{"compound": "V3Mo3Si2", "space_group": "R32", "method": "HSE06", "density of states within about 0.2 eV of the Fermi level [states/eV per atom]": 0.281}